First-principles data

With phonons at Γ and the response to a field (r2SCAN), we obtain for CaZn2P2 (P-3m1, No. 164) an εs (AMSET input) of 17.5 and an effective polar-mode energy Epo of 41 meV.
Calculations on ternary skutterudite Rh2Ge3Se3 (R-3, No. 148) with phonons at Γ and the response to a field (r2SCAN) yield an εs (AMSET input) of 22.0 and an effective polar-mode energy Epo of 26 meV.
Calculations on CaBeSi2As4 (I-4, No. 82) with phonons at Γ and the response to a field (r2SCAN) yield an εs (AMSET input) of 12.9 and an effective polar-mode energy Epo of 42 meV.
Calculations on Sn2P2Se6 (P21/c, No. 14) with phonons at Γ and the response to a field (r2SCAN+rVV10) yield an εs (AMSET input) of 41.3 and an effective polar-mode energy Epo of 14 meV.
Calculations on SrBi2Te4 (R-3m, No. 166) with phonons at Γ and the response to a field (r2SCAN+rVV10) yield an εs (AMSET input) of 36.0 and an effective polar-mode energy Epo of 15 meV.
Calculations on Li2SnSeS2 (Cmc21, No. 36) with phonons at Γ and the response to a field (r2SCAN+rVV10) yield an εs (AMSET input) of 7.5 and an effective polar-mode energy Epo of 39 meV.
Calculations on hexagonal La2O2S with phonons at Γ and the response to a field (r2SCAN) yield an εs (AMSET input) of 16.1 and an effective polar-mode energy Epo of 54 meV.